Within r2SCAN+SOC, trigonal TiMoAlN in No. 164 is found to have an average DOS within approximately ±0.4 eV of the Fermi level of 0.600 states/eV per atom.
A Mn dopant on a vanadium site in tetragonal VW2 in No. 139 (1/9 substitution) was studied in BEEF-vdW, where its energy of substitution equals 0.45 eV.
Within optPBE-vdW, Nb substituting for Hf in Hf4AlP in I422 (1 in 16) (remark: doubtful: it includes the strain energy of another functional's geometry) is found to have an energy of substitution of 0.24 eV.
A Sb dopant on an As site in triclinic CuCo2As2O8 in No. 2 (1/8 substitution) was studied in TM (remark: doubtful: it includes the strain energy of another functional's geometry), where its energy of substitution equals 0.66 eV.
the tetragonal Ba2Cu3BiO6 (101) surface in No. 123 (t_film = 3.7 Å) was studied in PBEsol, where its theoretical band gap equals 0.00 eV.
Within PBEsol, triclinic In6GaP7 in No. 1 is found to have a theoretical width of the largest electronic gap close to E_F of 0.697 eV and a theoretical HOMO-LUMO energy gap ΔE_HL of 0.697 eV.
Within HSEsol+SOC, the tetragonal CaTi2Ir2 (100) surface in No. 139 (t_film = 8.4 Å) is found to have an average DOS within approximately ±0.2 eV of the Fermi level of 0.512 states/eV per atom.
A P dopant on a Te site in tetragonal LaBiTe in No. 129 (1/8 substitution) was studied in LDA, where its energy of substitution equals 1.72 eV.
Within SOGGA, a neutral Cd-on-Te antisite (next to 6 Pb) in Pb2CdSeTe2 in P3m1 (24-atom cell, from the pure elements) is found to have a formation energy of 2.03 eV.
monoclinic ordered BiSbS0.5Te2.5 in No. 8 was studied in LDA, where its theoretical width of the largest electronic gap close to E_F equals 0.387 eV and its theoretical HOMO-LUMO energy gap ΔE_HL equals 0.387 eV.
Within r²SCAN, the tetragonal Cr3Si4 (110) surface in No. 139 (t_film = 4.3 Å) is found to have a mean nearest-neighbour (NN) spacing of 2.354 Å, a slab thickness between the outermost nuclei of 2.401 Å and a shortest interatomic distance d_min of 2.136 Å.
Within HSE06, orthorhombic Cu21Si2Ge in No. 71 is found to have a theoretical band gap of 0.00 eV.
The (110) surface of LiScPdSn in F-43m (6.8 Å film) was studied in r2SCAN+D3(BJ), where its surface formation energy equals 1.49 J/m2.
cubic TaV3Mn4Co8 in No. 221 was studied in PBEsol, where its formation energy per atom equals -0.09 eV atom⁻¹.
Br substituting for Se (4-fold site) in LaMo6Se8 in R-3 (1 in 16) was studied in BEEF-vdW, where its average DOS within approximately ±0.4 eV of the Fermi level equals 0.321 states/eV per atom.
the tetragonal Ca5Mg4Y (101) surface in No. 123 (t_film = 3.8 Å) was studied in r²SCAN, where its theoretical band gap equals 0.00 eV.